First-principles data

Q: What does r2SCAN, harmonic give for CaFe2O4-type Y$_{2}$SrO$_{4}$ (element: Sr)?
A: The 1D u$_{rms}$(Sr) at 298 K (r2SCAN) is 0.08 Å.